Calculated properties

r²SCAN run on Sc₁₂RhIn₃ (space group P4/mmm, no. 123) finished: states at the Fermi level per eV per atom of its element (Sc 3d) = 0.82, states at the Fermi level per eV per atom of its element (Rh 4d) = 0.28, states at the Fermi level per eV per atom of its element (In 5s) = 0.008, states at the Fermi level per eV per atom of its element (In 5p) = 0.25
r²SCAN run on Ni₆IrCu₂ (space group C2/m, no. 12) finished: states at the Fermi level per eV per atom of its element (Ni 3d) = 1.27, states at the Fermi level per eV per atom of its element (Ir 5d) = 0.90, states at the Fermi level per eV per atom of its element (Cu 3d) = 0.25
r²SCAN run on HfTaCr (space group Imma) finished: states at the Fermi level per eV per atom of its element (Hf 5d) = 1.07, states at the Fermi level per eV per atom of its element (Ta 5d) = 0.83, states at the Fermi level per eV per atom of its element (Cr 3d) = 0.94
r²SCAN run on V₃Pd₄ (space group P6/mmm, no. 191) finished: states at the Fermi level per eV per atom of its element (V 3d) = 1.20, states at the Fermi level per eV per atom of its element (Pd 4d) = 0.44
r²SCAN run on Ti₄Nb₃Pt₂ (space group P3̄m1, no. 164) finished: states at the Fermi level per eV per atom of its element (Ti 3d) = 0.50, states at the Fermi level per eV per atom of its element (Nb 4d) = 0.54, states at the Fermi level per eV per atom of its element (Pt 5d) = 0.10
r²SCAN run on La₄AgCu₆S₁₀ (space group P1̄, no. 2) finished: states at the Fermi level per eV per atom of its element (Ag 4d) = 0.46, states at the Fermi level per eV per atom of its element (La 5d) = 0.082, states at the Fermi level per eV per atom of its element (La 4f) = 0.050, states at the Fermi level per eV per atom of its element (Cu 3d) = 0.57, states at the Fermi level per eV per atom of its element (S 3p) = 0.45
r²SCAN run on Y₂TiPt₄Si₃ (space group P4̄m2, no. 115) finished: states at the Fermi level per eV per atom of its element (Y 4d) = 0.85, states at the Fermi level per eV per atom of its element (Ti 3d) = 1.40, states at the Fermi level per eV per atom of its element (Pt 5d) = 0.51, states at the Fermi level per eV per atom of its element (Si 3p) = 0.44
r²SCAN run on Pt₄Ag (space group Immm, no. 71) finished: states at the Fermi level per eV per atom of its element (Pt 5d) = 1.37, states at the Fermi level per eV per atom of its element (Ag 4d) = 0.17
r²SCAN run on Cu2Zn2Ga (space group C2/m) finished: states at the Fermi level per eV per atom of its element (Cu 3d) = 0.079, states at the Fermi level per eV per atom of its element (Zn 3d) = 0.009, states at the Fermi level per eV per atom of its element (Ga 4s) = 0.099, states at the Fermi level per eV per atom of its element (Ga 4p) = 0.34
r²SCAN run on Y₃CoIn₃Si₂ (space group P6̄2m, no. 189) finished: states at the Fermi level per eV per atom of its element (Y 4d) = 0.37, states at the Fermi level per eV per atom of its element (Co 3d) = 0.30, states at the Fermi level per eV per atom of its element (In 5s) = 0.011, states at the Fermi level per eV per atom of its element (In 5p) = 0.099, states at the Fermi level per eV per atom of its element (Si 3p) = 0.070
r²SCAN run on Ni₃Ga (space group P6₃/mmc, no. 194) finished: states at the Fermi level per eV per atom of its element (Ni 3d) = 0.80, states at the Fermi level per eV per atom of its element (Ga 4s) = 0.035, states at the Fermi level per eV per atom of its element (Ga 4p) = 0.16
r²SCAN+rVV10 run on La₈SbAs₃Te₄ (space group R3̄m, no. 166) finished: states at the Fermi level per eV per atom of its element (Te 5s) = 0.002, states at the Fermi level per eV per atom of its element (Te 5p) = 0.067
r²SCAN run on Y₅RuAg₂ (space group Pbam, no. 55) finished: states at the Fermi level per eV per atom of its element (Y 4d) = 0.93, states at the Fermi level per eV per atom of its element (Ru 4d) = 0.24, states at the Fermi level per eV per atom of its element (Ag 4d) = 0.052
r²SCAN run on Nb₂NiSi₂ (space group Immm, no. 71) finished: states at the Fermi level per eV per atom of its element (Nb 4d) = 0.43, states at the Fermi level per eV per atom of its element (Ni 3d) = 0.19, states at the Fermi level per eV per atom of its element (Si 3p) = 0.048
r²SCAN run on Hf₂AuP (space group R3̄m, no. 166) finished: states at the Fermi level per eV per atom of its element (Hf 5d) = 0.56, states at the Fermi level per eV per atom of its element (Au 5d) = 0.092, states at the Fermi level per eV per atom of its element (P 3p) = 0.053
r²SCAN run on Ti₃PdO (space group Pm3̄m, no. 221) finished: states at the Fermi level per eV per atom of its element (Ti 3d) = 1.09, states at the Fermi level per eV per atom of its element (Pd 4d) = 0.28, states at the Fermi level per eV per atom of its element (O 2p) = 0.029
r²SCAN run on Ca₃Pt₂Ge₂ (space group Pbcm, no. 57) finished: states at the Fermi level per eV per atom of its element (Ca 3d) = 0.25, states at the Fermi level per eV per atom of its element (Pt 5d) = 0.24, states at the Fermi level per eV per atom of its element (Ge 4s) = 0.028, states at the Fermi level per eV per atom of its element (Ge 4p) = 0.45
r²SCAN run on YPd₃Ag₂ (space group Cmmm, no. 65) finished: states at the Fermi level per eV per atom of its element (Y 4d) = 0.36, states at the Fermi level per eV per atom of its element (Pd 4d) = 0.13, states at the Fermi level per eV per atom of its element (Ag 4d) = 0.042
r²SCAN+rVV10 run on AgSnSb₂Te₄ (space group P2/m, no. 10) finished: states at the Fermi level per eV per atom of its element (Ag 4d) = 0.019, states at the Fermi level per eV per atom of its element (Sn 5s) = 0.029, states at the Fermi level per eV per atom of its element (Sn 5p) = 0.97, states at the Fermi level per eV per atom of its element (Sb 5s) = 0.015, states at the Fermi level per eV per atom of its element (Sb 5p) = 1.07, states at the Fermi level per eV per atom of its element (Te 5s) = 0.069
r²SCAN run on SmNi4Sn2 (space group I4/mcm) finished: states at the Fermi level per eV per atom of its element (Sm 5d) = 0.70, states at the Fermi level per eV per atom of its element (Ni 3d) = 0.57, states at the Fermi level per eV per atom of its element (Sn 5s) = 0.036, states at the Fermi level per eV per atom of its element (Sn 5p) = 0.35
r²SCAN run on Mn4Rh5Zn (space group P4/mmm) finished: states at the Fermi level per eV per atom of its element (Mn 3d) = 0.53, states at the Fermi level per eV per atom of its element (Rh 4d) = 0.79, states at the Fermi level per eV per atom of its element (Zn 3d) = 0.020
r²SCAN run on YPd3In2 (space group P-3m1) finished: states at the Fermi level per eV per atom of its element (Y 4d) = 0.59, states at the Fermi level per eV per atom of its element (Pd 4d) = 0.21, states at the Fermi level per eV per atom of its element (In 5s) = 0.059, states at the Fermi level per eV per atom of its element (In 5p) = 0.44
r²SCAN run on Ti5Ru4Ga (space group P4/mmm) finished: states at the Fermi level per eV per atom of its element (Ti 3d) = 0.60, states at the Fermi level per eV per atom of its element (Ru 4d) = 0.14, states at the Fermi level per eV per atom of its element (Ga 4s) = 0.006, states at the Fermi level per eV per atom of its element (Ga 4p) = 0.050
r²SCAN run on Sr₂AlGe₂ (space group C2/m, no. 12) finished: states at the Fermi level per eV per atom of its element (Sr 4d) = 0.40, states at the Fermi level per eV per atom of its element (Al 3p) = 0.35, states at the Fermi level per eV per atom of its element (Ge 4s) = 0.036, states at the Fermi level per eV per atom of its element (Ge 4p) = 0.31
r²SCAN run on Gd₂Pt₄ZnSi₃ (space group P4̄m2, no. 115) finished: states at the Fermi level per eV per atom of its element (Gd 5d) = 0.65, states at the Fermi level per eV per atom of its element (Gd 4f) = 0.038, states at the Fermi level per eV per atom of its element (Pt 5d) = 0.31, states at the Fermi level per eV per atom of its element (Zn 3d) = 0.014, states at the Fermi level per eV per atom of its element (Si 3p) = 0.33
r²SCAN run on La₃InGa₂ (space group P4/mmm, no. 123) finished: states at the Fermi level per eV per atom of its element (La 5d) = 0.52, states at the Fermi level per eV per atom of its element (La 4f) = 0.066, states at the Fermi level per eV per atom of its element (In 5s) = 0.034, states at the Fermi level per eV per atom of its element (In 5p) = 0.23, states at the Fermi level per eV per atom of its element (Ga 4s) = 0.035, states at the Fermi level per eV per atom of its element (Ga 4p) = 0.24
r²SCAN run on Y₂FeIr₃P₄ (space group P4̄m2, no. 115) finished: states at the Fermi level per eV per atom of its element (Y 4d) = 0.50, states at the Fermi level per eV per atom of its element (Fe 3d) = 1.51, states at the Fermi level per eV per atom of its element (Ir 5d) = 0.33, states at the Fermi level per eV per atom of its element (P 3p) = 0.18
r²SCAN run on ScMg₂Ir (space group Cmcm, no. 63) finished: states at the Fermi level per eV per atom of its element (Sc 3d) = 0.76, states at the Fermi level per eV per atom of its element (Ir 5d) = 0.25
r²SCAN run on LaMg₅Pt₂ (space group Immm, no. 71) finished: states at the Fermi level per eV per atom of its element (La 5d) = 1.02, states at the Fermi level per eV per atom of its element (La 4f) = 0.11, states at the Fermi level per eV per atom of its element (Pt 5d) = 0.16
r²SCAN run on ZrMoAl (space group Amm2) finished: states at the Fermi level per eV per atom of its element (Zr 4d) = 1.19, states at the Fermi level per eV per atom of its element (Mo 4d) = 0.77, states at the Fermi level per eV per atom of its element (Al 3p) = 0.31
r²SCAN run on LaNiIn (space group P6̄2m, no. 189) finished: states at the Fermi level per eV per atom of its element (La 5d) = 0.95, states at the Fermi level per eV per atom of its element (La 4f) = 0.14, states at the Fermi level per eV per atom of its element (Ni 3d) = 0.58, states at the Fermi level per eV per atom of its element (In 5s) = 0.046, states at the Fermi level per eV per atom of its element (In 5p) = 0.88
r²SCAN run on Zr₇N₈ (space group P1̄, no. 2) finished: states at the Fermi level per eV per atom of its element (Zr 4d) = 0.38, states at the Fermi level per eV per atom of its element (N 2p) = 0.084